orthorhombic SrMnGeO5 in Pbam, No. 55 | r2SCAN+U | volume per atom: 11.6 A^3/atom
orthorhombic KCuS in Cmcm, No. 63, temperature: 300 | self-consistent phonons (a learned potential corrected by r2SCAN+rVV10, on DFT's structure as the potential relaxed it when warm) | SCPH lowest static phonon frequency of the superlattice at room temperature with an interatomic potential corrected to the r2SCAN level: 23 1/cm | lowest cell-doubling ω_static (SCPH, 300 K, r2SCAN-corrected MLP): 23 1/cm | static-limit frequency of the softest q = 0 optical phonon at room temperature from SCPH with a machine-learned force field corrected to r²SCAN: 47 1/cm | anharmonicity score σ^A with quantum zero-point fluctuations at room temperature from SCPH using an r2SCAN-corrected machine-learned potential: 0.28 | V(300 K) from SCPH with an ML potential corrected to r²SCAN: 27.15 A^3/atom | F_vib(300 K, SCPH, r2SCAN-corrected MLIP): -33.5 meV/atom
trigonal VNiP8 in P-31c, No. 163 | r2SCAN | net magnetic moment μ: 0.10 μ_B/atom
monoclinic Ba6MgHf3RuOsO18 in Pm, No. 6 | r2SCAN | net magnetic moment μ: 0.00 μ_B/atom
rhombohedral Sc8N5 in R-3m, No. 166 | r2SCAN | formation energy: -1.67 eV atom⁻¹
orthorhombic Ba2Fe2O5 in Cmcm, No. 63 | r2SCAN | formation energy: -2.27 eV atom⁻¹
D03 Ta3W in Fm-3m, No. 225 | r2SCAN | modulus of rigidity: 75 GPa | Young's modulus E: 202 GPa
LaFe4Si2 in P63/mmc | r2SCAN | volume per atom: 15.7 A^3/atom
monoclinic TbInZrS5 in C2/m, No. 12 | r2SCAN+rVV10 | crystallographic density D_x: 5.01 g/cm3 | energy above the convex hull of competing phases: 40 meV/atom | N(E_F): 0.03 per eV per atom
tetragonal FeNiAs in P4/nmm, No. 129 | PBEsol | crystallographic density D_x: 8.60 g/cm3 | energy above the convex hull of competing phases: 62 meV/atom | N(E_F): 0.71 per eV per atom
monoclinic SrCuC in P2_1/c, No. 14 | r2SCAN | crystallographic density D_x: 4.51 g/cm3 | energy above the convex hull of competing phases: 8 meV/atom | cohesive energy E_c: 4.55 eV atom⁻¹ | N(E_F): 0.18 per eV per atom
hexagonal MnAs, reaction: uptake_N2 | the RPA on a reaction (on r2SCAN's orbitals) | RPA energy released on N2 uptake: 0.16 eV per molecule
K2MnV2O7 in P-421m | r2SCAN+U | theoretical bandgap: 2.45 eV
orthorhombic K2O in Pnma, No. 62 | r2SCAN, harmonic | r2SCAN-calculated lowest optical vibrational frequency at Γ (minus sign for imaginary modes): 66 1/cm | largest vibrational wavenumber at the Brillouin-zone centre (r2SCAN, LO shift omitted): 330 1/cm | ω_min at cell-doubling q-points (r2SCAN, negative if imaginary): 40 1/cm | frequency of the leading phonon instability in r²SCAN (negative, 0 if no mode is unstable): 0 1/cm | maximum phonon frequency (r2SCAN): 375 1/cm | mean phonon wavenumber at the r²SCAN level: 165 1/cm
D03 Fe3Ni | r2SCAN | crystallographic density D_x: 8.10 g/cm3 | energy above the convex hull of competing phases: 27 meV/atom | cohesive energy E_c: 4.70 eV atom⁻¹ | N(E_F): 0.69 per eV per atom
tetragonal RuTaO4 in I4_1md, No. 109 | r2SCAN (remark: the magnetic order is undecided) | net magnetic moment μ: 0.17 μ_B/atom